Computed values

Task: estimate the r²SCAN+D4 with independent particles and HSE06's gap, where absorption reaches 1 per μm result for Ga4Ge3SiSe4 (space group P-3m1).
Answer: photon energy at which the absorption coefficient reaches 1 μm⁻¹ 1.47 eV

Q: What does r²SCAN give for the thorium osmium antimonide ThOs4Sb12 (space group Im-3) (temperature: 300)?
A: The κ_L along c at 300 K (r2SCAN-BTE) is 0.87 W/(m·K).

Q: What does Boltzmann equation in r²SCAN give for the aluminum nitride AlN (temperature: 300)?
A: The mean phonon thermal conductivity at 300 K calculated with the r2SCAN functional is 337.0 W/(m·K), the smallest principal value of the lattice thermal conductivity tensor at 300 K from the Boltzmann transport equation with r²SCAN is 311.84 W/(m·K), the ratio of largest to smallest principal lattice thermal conductivity at 300 K from the phonon Boltzmann equation at the r²SCAN level is 1.12, the mean ratio of phonon line width to phonon frequency at 300 K (DFT-BTE, r2SCAN) is 0.19 % and the off-diagonal fraction κ_OD/κ_L at 300 K (BTE, r2SCAN) is 0.03 %.
Measurements on it find a thermal conductivity of 285 W/(m K) (hexagonal).

Task: estimate the r²SCAN result for CsRbPbSi (space group I41/a).
Answer: net spin moment 0.0 μ_B/atom